compound & symmetry & system & theory & closest separation of the Fe atom pair [Å] \\
\hline
Ti8FeCo7 & Fd-3m, no. 227 & widely separated impurity pair & r²SCAN & 5.173 \\